crystal	symmetry	system	method	remark	result
MgZn2SeTe2	Imm2	+2.25% [100]/[010] shear strain	TASK	-	calculated minimum direct band gap 3.169 eV
La3AgO6	P2/m	-	PBEsol	-	formation energy from the elements -2.7 eV atom⁻¹
strontium hexafluoroplumbate	P312	cell parameters taken from SrSnF6	HSE06	-	calculated minimum direct band gap 6.007 eV
Al4NP2Bi	Pmm2	-	N12	doubtful: it relaxed to a cell whose proportions differ from the given one's by over 8%; without LO-TO splitting	highest optical phonon frequency at Γ 581 1/cm
Sc2HfAlN	P4/mmm	-	LDA+SOC	-	average DOS within approximately ±0.2 eV of the Fermi level 0.512 states/eV per atom
Sc2SnO	R-3m	-	HSE06	-	average DOS within approximately ±0.2 eV of the Fermi level 0.385 states/eV per atom; mean Fermi speed 5.907 10⁵ m/s
ZnAl2SnN4	Pm	-	PBEsol	without LO-TO splitting	highest optical phonon frequency at Γ 722 1/cm
HfTi3Ga2N2	P3m1	-	r2SCAN	-	cell volume per atom 14 A^3/atom
lutetium tantalate	C2/m	-	PET-OMat-S+D3(BJ) (machine-learned potential)	-	Hill-averaged shear modulus GH 46.88 GPa; Young's modulus E in the Hill approximation 128.3 GPa; isotropic Poisson ratio (VRH) 0.368; polycrystalline longitudinal sound velocity 5.334 km s⁻¹; shear sound speed (polycrystalline) 2.438 km s⁻¹; elastic Debye temperature θD 333.7 K
Ta2Pb	I4/mmm	biaxially strained by -2.4% in the (110) plane	HSE06	without LO-TO splitting	highest optical phonon frequency at Γ 183 1/cm
Be2Sn2P3Sb	C2	-	PBEsol	-	bulk modulus 70 GPa
Cs2SiCl5I	I4mm	-	HSE06	without LO-TO splitting	highest optical phonon frequency at Γ 418 1/cm